orthorhombic V2Co3Ni [No. 65], at 5 gigapascals by PBEsol (remark: without LO-TO splitting) -> ω_max(Γ) 322 1/cm
tetragonal TaVWRu [No. 99] by r2SCAN (remark: without LO-TO splitting) -> ω_max(Γ) 308 1/cm
Be2CuGaS4 [I-42m] by r²SCAN+D4 (remark: without LO-TO splitting) -> ω_max(Γ) 565 1/cm
trigonal Ga4P2AsSb [No. 156], ε_[1-100] = -1%, uniaxial by PBEsol (remark: without LO-TO splitting) -> ω_max(Γ) 360 1/cm
rock-salt magnesium telluride, +3% (111) biaxial strain by PBEsol (remark: without LO-TO splitting) -> ω_max(Γ) 135 1/cm; vs measured: unstrained MgTe (phase not stated): zone-centre TO phonon 235 cm⁻¹ (300 K, Raman spectroscopy)
Lu3ScSe3O4 [Amm2] by PBEsol (remark: without LO-TO splitting) -> ω_max(Γ) 537 1/cm
cubic HfAu3S4 [No. 215] by r2SCAN (remark: without LO-TO splitting) -> ω_max(Γ) 340 1/cm
Y2SnC [R-3m] by PBEsol (remark: without LO-TO splitting) -> ω_max(Γ) 457 1/cm